According to r²SCAN, the (111) surface of LaV2Al20 [Fd-3m] (ending in La over 3 Al and, on the other side, ending in 3 Al over 3 Al and 6 Al) has a mean specific surface energy of 1.10 J/m^2 and a mean direction-averaged surface stress (tensile positive) of 2.2 N/m.
According to r²SCAN, the (1 1 0) Nd2CdGe2 surface [P4/mbm, #127] (top layer half a plane of Cd, then Nd) has an E_surf of 1.14 J/m^2.